Computed values

With r2SCAN, we obtain for La6RuIr2Pt (space group R3, rhombohedral) a density of states at the Fermi level with spin-orbit coupling of 0.45 per eV per atom and a SOC-corrected cohesive energy of 5.37 eV per atom.
With r2SCAN, we obtain for Ca3Ni6PtB2 (space group R-3m, rhombohedral) a density of states at the Fermi level with spin-orbit coupling of 0.17 per eV per atom and a SOC-corrected cohesive energy of 4.74 eV per atom.
Calculations on Th2Fe2In (space group Cmmm, orthorhombic) with r2SCAN yield a density of states at the Fermi level with spin-orbit coupling of 0.79 per eV per atom.
With r2SCAN, we obtain for La4Ni3Au (space group Pmm2) a density of states at the Fermi level with spin-orbit coupling of 0.79 per eV per atom.
Calculations on Zr2Ta3Fe (space group R-3m, rhombohedral) with r2SCAN yield a density of states at the Fermi level with spin-orbit coupling of 0.74 per eV per atom and a SOC-corrected cohesive energy of 6.43 eV per atom.
With r2SCAN, we obtain for Ba12Pd6Sb (space group Im-3, cubic) a density of states at the Fermi level with spin-orbit coupling of 0.63 per eV per atom.
Calculations on Hf2Ga2Al (space group Fdd2, orthorhombic) with r2SCAN yield a density of states at the Fermi level with spin-orbit coupling of 0.48 per eV per atom.
With r2SCAN, we obtain for Heusler Rh2MnSn (space group Fm-3m) a density of states at the Fermi level with spin-orbit coupling of 0.30 per eV per atom.
With r2SCAN, we obtain for Ba3PtIn3Sn2 (space group P-62m, hexagonal) a density of states at the Fermi level with spin-orbit coupling of 0.55 per eV per atom.
Calculations on antiperovskite Y3TlC (space group Pm-3m, cubic) with r2SCAN yield a density of states at the Fermi level with spin-orbit coupling of 0.06 per eV per atom.
With r2SCAN, we obtain for HfZnAl (space group P63/mmc, hexagonal) a density of states at the Fermi level with spin-orbit coupling of 0.32 per eV per atom and a SOC-corrected cohesive energy of 4.11 eV per atom.
With r2SCAN, we obtain for Ca2In4Sn3 (space group C2/m, monoclinic) a density of states at the Fermi level with spin-orbit coupling of 0.51 per eV per atom.